Simulation summary

gaseous NiCl2(C2H4), name: dichloro(ethylene)nickel / ωB97M-V//ωB97X-D3(BJ) / Cl 3p character of the orbital vacated on vertical ionization 52 % / Ni 3d character of the orbital vacated on vertical ionization 48 % / rms radius of the hole orbital for vertical ionization 1.8 Å
gaseous Ti(CH3)Cl3, 10 Pa in 100 Pa of N2 / unimolecular rate theory on PBE0-D3(BJ) (remark: the same calculation in ωB97M-V missed its lab check on main-group rates) / log10 of an upper bound on the total one-step unimolecular decomposition rate in s⁻¹ at 100 °C -11.8 / log10 of an upper bound on the total one-step unimolecular decomposition rate in s⁻¹ at 200 °C -5.9 / log10 of an upper bound on the total one-step unimolecular decomposition rate in s⁻¹ at 300 °C -2.3 / log10 of an upper bound on the total one-step unimolecular decomposition rate in s⁻¹ at 400 °C 0.0 / conservative (lower-bound) decomposition temperature, total one-step unimolecular rate of 0.01 s⁻¹ 310 °C
Si dangling bond back-bonded to two Si and one O near the SiO$_{2}$/Si(001) interface, 1.3 Å into the Si from interface 1 / hybrid DFT (HSE06) (remark: one site in one model) / M$_{tot}$ (spin) for charge state +1 0.00 μ_B / shortest interatomic distance from the Si atom to a bonded neighbour, O, charge state +1 1.597 Å / atomic charge of Si in the intrinsic atomic orbital basis, charge state +1 0.84 e
amorphous InGaZnO$_{4}$ cooled from the melt at 270 K/ps, O atom (bonded to 2 In and 1 Zn; 2.46 Å from the defect) at an O vacancy holding one H (charge -1; as H on metal; the missing O was bonded to 2 In and 2 Ga; nearest metals Ga at 2.1 Å, In at 2.4 Å, Ga at 2.4 Å, In at 2.8 Å and In at 3.2 Å) / HSE06 on r²SCAN geometries (remark: such values missed their lab check; a learned potential made the glass; it may ionize in a larger cell; metals trap two of the electrons, and in HSE06 such forms are almost never as stable as charge +1; includes a lasting rearrangement of the glass) / C_Q(¹⁷O) 4.83 MHz
α-cristobalite SiO$_{2}$(101) slab bearing 4.9 single silanols (≡Si-OH) per square nanometer of surface, band of the bend of OH bonded to Si (mixed with the motion of the slab's own bonds; Si-O stretch of OH bonded to Si; the higher in wavenumber of 2 such; 4 modes per cell) at the reacting site before the step O-H* + Hf(OMe)4 → O-Hf(OMe)3* + MeOH, 1.6 nm² cell / DFT (PBEsol) (remark: not checked against measurements) / integrated IR absorption intensity per cell, polarised along the surface normal 93 km/mol
bare Ru(0001) surface, reaction [C5H14NSi]* + Hf(MeCp)2Me(OMe) → Me* + [C5H14NSi]Hf(MeCp)2(OMe)* (Hf(MeCp)2Me(OMe) = methoxo(methyl)bis(methylcyclopentadienyl)hafnium) at a full inhibitor layer of (dimethylamino)trimethylsilane (bound by SiMe3(NMe2) → SiC5H14N* + ½ H2; 1.9 per nm²), 1.57 nm² cell, gas at 10 Pa / transition-state theory on optB88-vdW//r²SCAN+rVV10 (remark: not checked against measurements; from a constrained structure, not a true saddle; the product can fall back, so it assumes a further step that takes 1 s; with estimated vibrations) / log10 of the site-normalized net reaction rate in s⁻¹ at 150 °C, with competing channels neglected -21.9 / log10 of the site-normalized net reaction rate in s⁻¹ at 250 °C, with competing channels neglected -18.6 / log10 of the site-normalized net reaction rate in s⁻¹ at 350 °C, with competing channels neglected -17.2
WHCl$_{5}$* + H* -> WCl$_{5}$* + H$_{2}$* on W (110) / optB88-vdW//rev-vdW-DF2 (remark: the same calculation in rev-vdW-DF2 missed its lab check; a pose with a barely broken bond is lower; only an estimate, as no saddle converged) / energy barrier measured from the isolated adsorbed reactants 1.63 eV
Si(111) with a full layer of Cl, one on each top Si atom, removal of one surface atom as SiCl(g), 1.15 nm² cell / HSE06//r²SCAN+rVV10 (remark: not checked against measurements; an upper bound) / E$_{rem}$, lowest value among the sites found, any ligands sourced from the surface 6.05 eV
aqueous-phase Si–H scission of Si(OH)$_{3}$-H by HF, 3 further explicit waters, etchant at 1 mol/L, associative path / ωB97M-V/SMD//B3LYP-D4 (remark: this method missed its lab check) / G(reactant complex) − G(separated reactants) at 25 °C 16.8 kJ mol⁻¹ / G(TS1) − ΣG(isolated reactants) at 25 °C (Si–F bond formation and 2 H transfers) 50.6 kJ mol⁻¹ / Gibbs energy of the addition intermediate at 25 °C measured from the isolated reactants 50.5 kJ mol⁻¹ / G(TS2) − G(separated reactants) for the Si–H bond-breaking and H-transfer step at 25 °C 72.1 kJ mol⁻¹ / ΔG(separated reactants → product complex) at 25 °C -91.7 kJ mol⁻¹
amorphous In-Ga-Zn oxide (In:Ga:Zn = 4:2:3), In atom (bonded to 6 O; 3.96 Å from the defect) at interstitial H (charge +1; as a hydroxyl; nearest metals In at 2.6 Å, In at 2.6 Å, In at 2.7 Å, Ga at 2.8 Å and In at 3.0 Å) / HSE06 on r²SCAN geometries (remark: such values missed their lab check, which had only other elements; a learned potential made the glass) / ¹¹⁵In quadrupolar coupling constant C_Q 202 MHz
Si–O bond-breaking reaction in aqueous OH⁻ etching of strained SiO$_{2}$, modeled at Si(OH)$_{2}$-O in the ring cluster Si(OH)$_{2}$O(SiH$_{2}$O)$_{2}$, 3 further explicit waters, etchant at 1 mol/L, associative path / r²SCAN-D4/SMD//B3LYP-D4 (remark: this method missed its lab check; the change with temperature is unreliable) / base-10 logarithm of the per-bond Eyring rate in s⁻¹ at 80 °C and an etchant concentration of 1 mol L⁻¹ 4.5
lone antimony atom on a free-standing one-layer 1T-SnS$_{2}$ membrane with one missing S atom in the top face, where it lands from above / r²SCAN+rVV10 / net atomic charge of Sb from Bader analysis -0.01 e / Hirshfeld spin population of Sb, N↑ − N↓ 0.51 μ_B / net magnetic moment (spin) 1 μ_B / minimum Sb–Sn distance 2.85 Å
the gas-phase dissociative electron attachment e⁻ + TaO(OMe) → TaO⁻ + OCH3 / B2GP-PLYP-D3(BJ)//ωB97X-D3(BJ) (remark: not checked against measurements; spin-contaminated) / thermochemical threshold at 0 K 3.96 eV
monoclinic HfO$_{2}$ (P2$_{1}$/c), iron interstitial (Fe$_\text{i}$), charge 0, spin 1, about C1 symmetry, nucleus: O with 4 Hf at 2.16 to 2.32 Å and 1 Fe at 2.41 Å, 2.41 Å from the atom with the most spin / PBEsol on HSE06 geometries (remark: the sign means little, as η is near 1) / ¹⁷O quadrupole coupling constant 0.79 MHz
gas-phase reaction BMe2(OtBu) → BMe2 + OtBu / PBE0-D3(BJ) / d(B-O) to the leaving ligand in the reactant 1.357 Å / total Mayer-Wiberg bond order to the leaving ligand 1.23 / relaxed force constant of the bond that breaks 621 N/m / Bader charge of the leaving ligand in the reactant -0.78 e / vertical bond dissociation energy, electronic energy only 572 kJ mol⁻¹
gas-phase abstraction from TiCl$_{3}$ by atomic hydrogen to form TiCl$_{2}$ and HCl / PBE0-D3(BJ)//ωB97X-D3(BJ) (remark: the same calculation in ωB97M-V missed its lab check on transition metals' reaction enthalpies) / reaction enthalpy ΔH$_{r}$ (298 K) 8.0 kJ mol⁻¹
polar orthorhombic Hf$_{0.5}$Zr$_{0.5}$O$_{2}$ (space group 29) with cation-site Gd at 6.25% and compensating O vacancies on 1.56% of the O sublattice, (111) film at 0% biaxial strain, one quasi-random Hf15Zr15Gd2O63 cell, uniform polarization reversal through the tetragonal structure / HSE06 on r²SCAN+rVV10 geometries (remark: 4f levels left out) / computed band gap (at the transition state) 5.2 eV
amorphous In-Ga-Zn-O (In:Ga:Zn = 2:1:3), Ga atom (bonded to 4 O; to 5 O without the defect; 2.62 Å from the defect) at interstitial H (charge -1; as H on metal; nearest metals In at 1.7 Å, Ga at 2.6 Å, Zn at 2.7 Å, Ga at 2.8 Å and Zn at 3.1 Å) / DFT (r2SCAN) (remark: not checked against measurements; a learned potential made the glass; usually not the lowest form at this charge; includes a lasting rearrangement of the glass; without the cell's charged background, about 0.2 eV higher per unit of positive charge; with the core hole its sign may differ) / Ga 1s binding energy shift without final-state effects, relative to the Ga average in the defect-free film -0.10 eV / Ga 1s BE shift (initial state only, same atom, defective minus pristine) 0.06 eV
reaction Rh(hfac)(CO)2* + O* → Rh(CF3C(O)CC(CF3)O)(CO)2* + OH* on Rh(111), hfac: hexafluoroacetylacetonate / optB88-vdW//rev-vdW-DF2 (remark: the same calculation in rev-vdW-DF2 missed its lab check) / energy barrier measured from the isolated adsorbed reactants 1.89 eV
Br-covered Al(110) at a coverage of 17.8 Br atoms/nm², starting from the clean surface, 0.90 nm² cell / r²SCAN+rVV10 (remark: a rebuilt layer, which a real surface needn't reach) / mean net atomic charge (Bader) before modification, surface Al that gains 1 added Br neighbors -0.01 e / mean atoms-in-molecules (AIM) Bader charge after the modification for surface Al having 1 added Br in its coordination shell 0.38 e / average initial length of the Al–Al back bonds left unbroken by the modification, for surface Al atoms that bond to 1 added Br 2.808 Å / mean bond distance from surface Al carrying 1 added Br to its back-bonded Al neighbors, intact bonds, after modification 2.789 Å
gaseous MoCl5 / PBE0-D3(BJ) / permanent electric dipole moment 0.82 D / HOMO energy level -7.73 eV / computed ε$_{LUMO}$ − ε$_{HOMO}$ 2.44 eV / vibrational zero-point energy 17.7 kJ mol⁻¹ / S° at 298 K 401 J/(mol K)
CH$_{3}$CHCH$_{2}$* → CH$_{3}$CHCH* + H* on Al/Ni-terminated NiAl(110) / rev-vdW-DF2 (remark: not checked against measurements) / ΔE$_{rxn}$ (species adsorbed separately) 0.09 eV
bilayer InSe (parallel orientation) at sliding coordinate 0.5 (0 = AbbA BccB, 1 = AbbA CaaC), at -2% biaxial strain, sites lettered from the bottom, anions in capitals / rev-vdW-DF2 (remark: not checked against measurements; sensitive to the choice of valence shells) / stacking energy relative to AbbA BccB 17.28 meV per unit cell / interlayer gap Δz between the interfacial atomic planes 3.174 Å
hydroxyl-covered (0001) face of alpha-Al$_{2}$O$_{3}$ bearing 15.3 bridged OH groups per square nanometre, F atom (in F4Mo; bonded to Mo; accepting an H bond from O; one of 4 alike) of the adsorbed product of the step O-H* + O-MoF5* → (O)2MoF4* + HF (earlier: MoF6 binds at O-H and loses F as HF), coverage 0.73 per nm² / r²SCAN ΔSCF on r²SCAN+rVV10 geometries (remark: not checked against measurements; the product may have lower forms) / F 1s BE shift (reference: F attached to Mo in MoF$_{6}$ vapor) -4.91 eV / F 1s initial-state shift vs. Mo-bound F in MoF$_{6}$(g) -3.81 eV / screening term in ΔE$_{B}$(F 1s) relative to Mo-bound F in MoF$_{6}$(g) -1.10 eV
[V(H$_{2}$O)$_{6}$]³⁺(aq) + Cl⁻(aq) ⇌ [VCl(H$_{2}$O)$_{5}$]²⁺(aq) + H$_{2}$O / r²SCAN-D4/SMD//B3LYP-D4 with no outer waters (remark: the same calculation in ωB97M-V/SMD missed its lab check; the method's mean absolute error on like measurements is 8.8 log units) / log K for binding at 25 °C 12.7
clean Ga-adatom GaN(0001)-(2×2) surface, reaction H2(g) → H* + H* (dissociative adsorption; H goes to the Ga adatom and H to the Ga rest atom) at an adatom and the nearest rest atom (bare Ga and bare Ga), 1.05 nm² cell / r²SCAN+rVV10 / bond length d_H–Ga in the reaction product (shorter of two new bonds) 1.55 Å / final-state H–Ga bond length (longer of the two bonds formed) 1.83 Å
organosilicate glass (SiCOH) with one methyl group to each Si (modelled as Si22C22O33H66), one H2 molecule / r²SCAN+rVV10 (remark: not checked against measurements; the glass is a bond-switching model) / ΔE$_{sol}$ (free gas → lowest-energy site, negative if exothermic, median over 5 cells) -0.11 eV / dissolution energy at the most favorable site including zero-point energy (referenced to the free gas, negative for binding, median across 5 cells) -0.04 eV
SiFCH$_{3}$* → CH$_{3}$* + SiF* on Ni-terminated δ-Ni$_{2}$Si(100) (lattice parameters b < a < c) / r²SCAN+rVV10//rev-vdW-DF2 (remark: the same calculation in rev-vdW-DF2 missed its lab check) / activation energy from the adsorbed reactant 0.67 eV
the reaction CH3CHC(C)O* + O* → CH2CHC(C)O* + OH* on Mo(321) / harmonic transition-state theory on optB88-vdW//rev-vdW-DF2 (remark: the same calculation in rev-vdW-DF2 missed its lab check on barriers) / log10 of the forward rate coefficient in s⁻¹ per surface site at 200 °C, for unit coverages of the reactants -0.6 / log10 of the forward rate coefficient in s⁻¹ per surface site at 300 °C, for unit coverages of the reactants 1.8 / log10 of the forward rate coefficient in s⁻¹ per surface site at 400 °C, for unit coverages of the reactants 3.5 / common logarithm of the rate constant of the back reaction in s⁻¹ per site, at 300 °C and unit coverages 2.1
aqueous-phase conversion of [Sb(OH)$_{4}$]⁻ to [Sb(C$_{2}$H$_{3}$O$_{2}$)(OH)$_{3}$]⁻ by C$_{2}$H$_{4}$O$_{2}$ with release of H$_{2}$O, ligand, in any protonation state: acetate / DLPNO-CCSD(T)/CBS//B3LYP-D4 plus ωB97M-V/SMD solvation with no outer waters (remark: not checked against measurements, and ωB97M-V/SMD's mean absolute error on binding constants is 8.1 log units) / decadic logarithm of K$_{eq}$ at 25 °C 8.4
ferroelectric LiNbO3 (R3c), Cr on Nb's site / r²SCAN with HSE06 band edges (remark: less sure for a partly filled d or f shell; a charge may not be stable; the host's gap is unsure; this method missed its lab check) / (+/0) defect level above the top of the valence band 2.37 eV / donor ionization energy (+/0) 2.66 eV / acceptor ionization energy (0/-) 2.50 eV / (0/-) defect level below the bottom of the conduction band 2.53 eV / (-/2-) defect level above the top of the valence band 2.68 eV / (-/2-) defect level below the bottom of the conduction band 2.35 eV
gas-phase dissociation GeCl2(OEt) → GeCl2 + OEt / PBE0-D3(BJ)//ωB97X-D3(BJ) (remark: not checked against measurements; a structure keeps a stray imaginary mode) / bond dissociation energy (BDE) at 0 K 1.62 eV